DFT results

| crystal | symmetry | method | result |
|---|---|---|---|
| Cu2HgSiSe4 | I-42m, tetragonal | r2SCAN | incompressibility 67 GPa |
| CaIrB | P4_2/mmc, tetragonal | PBEsol | heat of formation 0.1 eV per atom |
| KNaTiGeO5 | Cmme, orthorhombic | r2SCAN | cell volume per atom 14 Å³ per atom |
| Sc3Ti3N5(101) | C2/m, monoclinic | r2SCAN | surface energy σ 1.5 J/m2 |
| Cd4PS2Cl | I-4, tetragonal | r2SCAN+rVV10 | mass density 4.61 g cm⁻³; energy relative to competing phases 38 meV per atom; E_coh 2.71 eV per atom |
| Mg2RhAgSb2(110) | I-42d, tetragonal | the study of adsorption in HSE06 (starting from r2SCAN+rVV10's structures) | hybrid-DFT (HSE06) adsorption energy for *H -0.38 eV |
| C3S2 (tricarbon disulfide) | Cmce, orthorhombic | HSE06 | computed VBM–CBM gap 2.4 eV |
| BaW28Al6Ge2B32 | Cmmm, orthorhombic | r2SCAN | mass density 12.71 g cm⁻³; E_coh 6.88 eV per atom; density of states at the Fermi energy 0.29 per eV per atom |